DFT results

1. La₂GaAlSe₆ in C2/m, No. 12: LDA (remark: doubtful: the gap is so narrow that the bands may be inverted) reciprocal of the direction-averaged inverse hole effective mass 0.291 mₑ
2. Pb₆SeS₅ in C2/m, No. 12, -0.75% isotropic strain within the (010) plane: GLLB-SC (remark: doubtful) reciprocal of the direction-averaged inverse hole effective mass 0.176 mₑ